compound  symmetry  case  theory  remark  result
tetragonal La4AgAl intermetallic  P4/mmm  neutral La monovacancy (next to 1 Ag, 4 Al and 9 La), 24-atom supercell, referenced to the pure elements  BEEF-vdW  doubtful: it includes the strain energy of another functional's geometry  defect formation enthalpy ΔH_f 1.04 eV
tetragonal Mg6RhAg intermetallic  I4/mmm  neutral Rh monovacancy, cell size N_atoms = 72  TM  -  N(E) within ~0.4 eV of E_F 0.357 states/eV per atom
monoclinic tin tungsten molybdenum sulfide Sn2WMo2S10  Cm  two-dimensional crystal, 1-layer slab  HSE06+D3  -  computed E_g (direct) 0.998 eV
rhombohedral WSi4C5  R3m  P atom occupying a Si lattice site (site 4 of 4), 1 of 16 replaced  DFT-HSE06  doubtful: the cells may differ in a second way, such as a distortion that only some of them made, so their differences needn't come from the stated change  N(E) within ~0.4 eV of E_F 0.162 states/eV per atom
monoclinic manganese ruthenium phosphide MnRuP4  P2/m  -  DFT-r2SCAN  -  formation energy from the elements -0.52 eV/atom
B11 TiAg  P4/nmm  Zr substituting for Ti, 1 in 16  DFT-PBEsol  -  substitutional energy 0.15 eV
orthorhombic CoSeBr  Pmmn  -  rVV10  -  N(E) within ~0.4 eV of E_F 0.642 states/eV per atom; spin polarization around the Fermi energy -2.68 %; largest on-site spin moment 0.099 μ_B
monoclinic Cr5Mn intermetallic  C2/m  (110) surface plane, 10.6 Å thick  PET-OMat-S (machine-learned potential)  -  surface energy 3.30 J m-2